Simulation summary

At the an optimally tuned hybrid with spin-orbit coupling level, Mg2HgF6 in #162 shows a calculated energy band gap of 7.83 eV. According to HSE, Sc2OSe2 in #12 has a calculated energy band gap of 1.96 eV.